Simulation summary

- NaLiMnIBr$_3$ (space group P1): PBEsol longitudinal speed of sound in a polycrystal 1.669 km/s, transverse speed of sound in a polycrystal 0.831 km/s, elastic Debye temperature 87.02 K
- MgZrCo$_2$ (space group Fm-3m): PET-OMat-S (machine-learned potential) longitudinal speed of sound in a polycrystal 5.731 km/s, transverse speed of sound in a polycrystal 3.179 km/s, elastic Debye temperature 430.9 K
- BaPtGa (space group P2$_1$3): PET-OMat-S (machine-learned potential) longitudinal speed of sound in a polycrystal 2.962 km/s, transverse speed of sound in a polycrystal 1.337 km/s, elastic Debye temperature 148.2 K
- Zr8MoWGe6 (space group I-42m): PBEsol longitudinal speed of sound in a polycrystal 5.571 km/s, transverse speed of sound in a polycrystal 3.063 km/s, elastic Debye temperature 387.9 K